Simulation summary

MACE-MPA-0+D3(BJ) (machine-learned potential) gives a sheet of 1T-SnSe2 (P-3m1) (5 layers) a cleavage energy of 0.39 J/m^2.
PET-OMat-S+D3(BJ) (machine-learned potential) predicts that a two-dimensional crystal of BiSbSeTe2 (R3m) (2 ML) has a cleavage energy of 0.40 J/m^2.